Computed values

When RuVCoGa (F-43m) is calculated with r2SCAN+rVV10, the D(E) averaged from about 0.2 eV below to about 0.2 eV above EF is 0.585 states/eV per atom, the ⟨vF⟩ is 2.431 10⁵ m/s, the spin polarization near the Fermi level is 92.16 % and the maximum local spin moment is 1.131 Bohr magnetons. When wurtzite-derived Zn2PN3 is calculated with r²SCAN, the computed Eg^dir is 3.910 eV. When C10H10I2N2Pd (C2/m) is calculated with r2SCAN+rVV10, the unit cell dimension a is 7.579 Å, the unit cell dimension b is 15.22 Å, the c-axis lattice parameter is 5.521 Å, the crystal density is 2.710 g/cc, the average distance from each atom to its closest neighbor is 1.267 Å and the β (conventional cell) is 93.82 °. When PS3F (Pc) (under biaxial strain of +3.6% in the (100) plane, other dimensions fixed) is calculated with HSE06+D3, the computed Eg is 3.46 eV. We ran PBEsol on CuAg2N (C2/m) and found that its D(E) averaged from about 0.2 eV below to about 0.2 eV above EF is 0.434 states/eV per atom. We ran PBEsol+DMFT on AgCuCoSn (Pmmm) and found that its largest paramagnetic-state d-shell local moment at long times is 0.461 Bohr magnetons, its largest instantaneous d-electron local moment is 1.446 Bohr magnetons and its QP mass enhancement is 1.684. When Ga5AlP5As (P3m1) is calculated with LDA (remark: doubtful), the conduction-band effective mass is 0.16 mₑ. We ran rVV10 on Ne (Fm-3m) and found that its conduction-band effective mass is 0.77 mₑ. Measurements on Ne (solid, Fm-3m) find an electron mass of 0.5 m_e (from Wannier series of Xe impurity, impurity exciton spectra). We ran PBEsol on CdZrCu4 (F-43m) and found that its D(E) averaged from about 0.2 eV below to about 0.2 eV above EF is 0.229 states/eV per atom. When MgCd3Zn2S6 (P3m1) (under biaxial strain of -3% in the (11-20) plane) is calculated with HSE06, the computed Eg^dir is 2.534 eV, the direction-averaged hole mass mh (harmonic mean) is 0.610 mₑ, the strain energy is 12.68 meV per atom and the mean biaxial stress (tension positive) is -2.681 GPa. We ran PBEsol on V5MoSi2 (P-4m2) and found that its average volume per atom is 13.0 Å^3/atom. We ran r2SCAN+D3(BJ) on Sr2NF (Fd-3m) (remark: doubtful) and found that its direction-averaged hole mass mh (harmonic mean) is 5.575 mₑ. We ran PBEsol on beta-Ga2O3 and found that its static dielectric constant is 11.8. As measured, it has a static permittivity of 10.2 (β, 297 K, at 5 to 500 kHz). We ran LDA on Ta4Ni (I4/m) and found that its D(E) averaged from about 0.2 eV below to about 0.2 eV above EF is 1.083 states/eV per atom. When CdCoOS (P4/nmm) is calculated with BLYP, the magnetic moment per atom is 0.61 μ_B/atom. When C18H10S4 (P-1) (at 4 GPa) is calculated with r2SCAN+D3(BJ), the maximum first-shell bond length around sulfur is 1.747 Å and the volumetric strain is -17.43 %.